Calculated properties

DFT-PBEsol gives CrNY2 (C2/m) a cell volume per atom of 19 A^3/atom.
DFT (LDA) gives AsCsN2 (Fd-3m) a calculated bandgap energy of 0.3 eV.
DFT (LDA) gives HgSiSr (P6_3/mmc) (+0.8% uniaxial strain along [0001]) (remark: without LO-TO splitting) a highest optical phonon frequency at Γ of 303 cm^-1.
SevenNet-0 (machine-learned potential) predicts that NiPtTiZn (I-4m2) (-0.75% uniaxial strain along [100]) has a strain energy of 0.139 meV per atom and an axial stress under uniaxial loading (tensile positive) of -0.432 GPa.
r2SCAN+D3(BJ)-ATM predicts that CaOSrTe (P6_3mc) has a cell volume per atom of 28 A^3/atom.
r2SCAN+D3(BJ) predicts that CaO6SeZn2 (R3) has a lowest q = 0 optical phonon frequency ν_opt (minus sign if imaginary) of 106.9 cm^-1, a one-third of the trace of the high-frequency dielectric tensor of 3.960, an isotropically averaged refractive index n(λ → ∞) of 1.990 and an extraordinary minus ordinary refractive index of -0.043.
SevenNet-l3i5 (machine-learned potential) gives VPbO2 (R-3m) (-1% uniaxial strain along [11-20]) a strain energy of 0.113 meV per atom and an axial stress under uniaxial loading (tensile positive) of -0.328 GPa.
HSE06+D3(BJ) gives PoSe2 (C2/m) a calculated smallest valence-to-conduction band gap at the same k-point of 0.913 eV, a VRH shear modulus G of 24.18 GPa, a Young's modulus E in the Hill approximation of 60.37 GPa and a Poisson's ratio (Hill) of 0.248.
DFT (LDA) predicts that Ag3RbTe2 (P-3m1) has a lowest q = 0 optical phonon frequency ν_opt (minus sign if imaginary) of 39.39 cm^-1, a one-third of the trace of the high-frequency dielectric tensor of 6.806, an isotropically averaged refractive index n(λ → ∞) of 2.609 and an extraordinary minus ordinary refractive index of -0.195.
r2SCAN+rVV10 predicts that MoTe4V (P-6m2) (-1.5% uniaxial strain along [1-100]) has an a-axis lattice constant of 3.536 angstrom, a c-axis length of 14.10 angstrom, a crystal density of 7.078 g/cm^3, a mean nearest-neighbour (NN) spacing of 2.700 angstrom, a shortest Te–neighbor distance in the first coordination shell of 2.686 angstrom and a distance from tellurium to the furthest atom in its first coordination sphere of 2.727 angstrom.
DFT-PBEsol predicts that AlNbO4 (I4_1md) has a cell volume per atom of 10 A^3/atom.
DFT-HSE06 gives CuPdSc (I4mm) a N(E) within ~0.2 eV of EF of 0.482 states/eV per atom and an average band velocity magnitude at EF of 5.170 10⁵ m/s.
In experiments on unstrained NbTi2 (phase not stated), the band gap is 0 eV (a metal, no gap). DFT-HSE06 gives NbTi2 (Fd-3m) (on the lattice of NbV2) a calculated bandgap energy of 0.0 eV.
mBEEF gives FeNbPdPt (I-4m2) a cell volume per atom of 15 A^3/atom.
SCAN+rVV10 predicts that C2Pd (Pa-3) has a N(E) within ~0.4 eV of EF of 0.304 states/eV per atom.
HSE12s predicts that GdLaMg2Pt4Sc4 (C2/m) has a calculated bandgap energy of 0.0 eV.
DFT-r2SCAN predicts that HgMgSe2 (Cm) (at 4 GPa) (remark: without LO-TO splitting) has a highest optical phonon frequency at Γ of 322 cm^-1.
MACE-MPA-0 (machine-learned potential) gives AgMoNi2 (Pmm2) a compression modulus of 177 GPa.
DFT-HSE06 predicts that CaIn2Se4 (Fd-3m) has a formation energy per atom of -1.0 eV/atom.
rev-vdW-DF2 gives NbTa5 (Cmmm) a N(E) within ~0.2 eV of EF of 1.361 states/eV per atom.
HSE03 gives AgAsBa2 (Fm-3m) (on the lattice of Sr2AgAs) a calculated smallest valence-to-conduction band gap at the same k-point of 0.597 eV.
SCAN+rVV10 predicts that Al3As4Ga (P2/m) has a cell volume per atom of 18 A^3/atom.
PET-OMat-S (machine-learned potential) predicts that Al3V4 (I4/mmm) has an elastic tensor component C44 of 94.93 GPa, a Poisson's ratio (Hill) of 0.283, a longitudinal sound velocity vl (polycrystalline) of 7.172 km/s, a transverse wave speed cT in a polycrystalline solid of 3.944 km/s and a θD from the mean sound velocity of 536.9 K.
G0W0+BSE predicts that GeHfO8Sn2 (Cmm2) has a n(589 nm) with excitonic effects of 2.057.
PET-OMat-S (machine-learned potential) predicts that AlSc3GaN5 (R3m) has a lowest q = 0 optical phonon frequency ν_opt (minus sign if imaginary) of 83.81 cm^-1, a mean κ_lat (T = 300 K) of 4.867 W/m·K, a κ_lat ⊥ c at 300 K of 5.801 W/m·K, a c-axis lattice thermal conductivity at 300 K of 2.998 W/m·K and a lattice thermal conductivity (κxx + κyy + κzz)/3 at 300 K with one isotope per element of 4.872 W/m·K.
DFT-PBEsol predicts that As6Ga5In (Pmm2) (remark: without LO-TO splitting) has a highest optical phonon frequency at Γ of 265 cm^-1.
optPBE-vdW predicts that Hf3Mn2In (Cmmm) has a cell volume per atom of 18 A^3/atom.
DFT-PBEsol predicts that SrMg4AsP7 (P1) has a formation energy per atom of -0.5 eV/atom.
rMS-RPBEl predicts that I4MnRb2 (I4/mmm) has a magnetic moment per atom of 0.0 μ_B/atom.
DFT-r2SCAN predicts that PdV5 (Cmmm) (-0.75% uniaxial strain along [001]) has a lowest q = 0 optical phonon frequency ν_opt (minus sign if imaginary) of 142.7 cm^-1.
PBEsol+SOC gives Ba2FeO2F2 (I4/mmm) (on the lattice of Sr2FeO2F2) a magnetic moment per atom of 0.5 μ_B/atom.
DFT-r2SCAN gives Pb2SeTe (P4/nmm) (+2.4% biaxial strain in the (001) plane) (remark: doubtful) a strain energy of 13.51 meV per atom.